Q: What does DFT-PBE give for CaCdCo4O8 (F-43m, cubic)?
A: The density is 5.633 g/cm³, the mean distance to the nearest neighbour is 1.977 Å, the lattice constant a is 8.475 Å and the mean distance from the Ca site to its 4 nearest neighbours is 2.163 Å.

Task: estimate the DFT-PBEsol result for ThTiB4 (Cmmm) (on the lattice of ThVB4) (remark: without LO-TO splitting).
Answer: top optical phonon 891 cm⁻¹

Task: estimate the MACE-MPA-0 (machine-learned potential) result for IrO2 (iridium(IV) oxide) (P42/mnm, tetragonal) (+1.5% (110) biaxial strain).
Answer: energy relative to the unstrained cell 8.529 meV/atom and mean in-plane stress, positive in tension 7.972 GPa

Q: What does rev-vdW-DF2 give for SnGe2Se2Te (P3m1, trigonal)?
A: The lattice constant a is 4.139 Å, the lattice constant c is 10.53 Å, the density is 5.841 g/cm³ and the mean distance to the nearest neighbour is 2.813 Å.